At the PET-OMat-S (machine-learned potential) level, FePd (space group I41/amd) shows an E_form of -0.02 eV per atom.
According to PET-OMAD-S+D3(BJ) (machine-learned potential), Li2CaI4 (space group Cmmm) has an E_form of -1.71 eV per atom.
According to RPA@r²SCAN, NbNiCd (space group F-43m) has an E_form of 0.27 eV per atom.
At the HSE06 level, YCu3P2 (space group P-3m1) shows an E_form of -0.70 eV per atom.
At the rVV10 level, Al2SeSI2 (space group P-1) (remark: doubtful: it relaxed to a cell whose proportions differ from the given one's by over 8%) shows an E_form of -1.02 eV per atom.
According to SevenNet-0 (machine-learned potential), TiNbCo10 (space group C2/m) has an E_form of -0.13 eV per atom.
According to LDA, Ag3TiF7 (space group R3m) (remark: doubtful: it includes the strain energy of another functional's geometry) has an E_form of -2.16 eV per atom.
At the GGA-PBEsol level, CaLaFe2C2 (space group Imma) shows an E_form of -0.22 eV per atom.
At the SOGGA11 level, Pd2Au3In3 (space group P-62m) shows an E_form of -0.34 eV per atom.
At the N12 level, ordered Cd0.4Hg0.6S0.2Te0.8 (space group Cm) shows an E_form of -0.23 eV per atom.
At the GGA-PBEsol level, SrIrRhO6 (space group P312) shows an E_form of -1.31 eV per atom.
According to r²SCAN, BAl3P2Sb2 (space group Cm) has an E_form of -0.16 eV per atom.
At the HSE06+D3(BJ) level, ZrPtS2Se2 (space group P-3m1) shows an E_form of -1.15 eV per atom.
According to GGA-PBEsol, La2Co4Bi3As (space group Amm2) has an E_form of -0.32 eV per atom.
At the optB88-vdW level, ordered In0.25Ga0.25Al0.5Sb0.75As0.25 (space group Cm) (remark: doubtful: it includes the strain energy of another functional's geometry) shows an E_form of -0.25 eV per atom.
At the LDA level, MgCdO2 (space group Pmmn) (remark: doubtful: it includes the strain energy of another functional's geometry) shows an E_form of -2.08 eV per atom.
At the HSE06 level, Hf2Nb2CN3 (space group P4/mmm) (remark: doubtful: it includes the strain energy of another functional's geometry) shows an E_form of -1.30 eV per atom.
At the GGA-PBEsol level, La2Ir2Ag (space group Immm) shows an E_form of -0.49 eV per atom.
According to r²SCAN+rVV10, ordered Mo0.75W0.25Te2 (space group P-6m2) has an E_form of -0.22 eV per atom.
At the r²SCAN level, ScPtZn2 (space group Fm-3m) shows an E_form of -0.73 eV per atom.
At the optB86b-vdW level, TaTiW8 (space group P-1) (remark: doubtful: it includes the strain energy of another functional's geometry) shows an E_form of -0.07 eV per atom.
According to PET-OMat-S (machine-learned potential), SrLiZn (space group P4/nmm) has an E_form of -0.14 eV per atom.
According to PET-OMat-S (machine-learned potential), zincblende NiN has an E_form of 0.38 eV per atom.
According to GGA-PBEsol, BaYIn2 (space group P4/mmm) has an E_form of -0.50 eV per atom.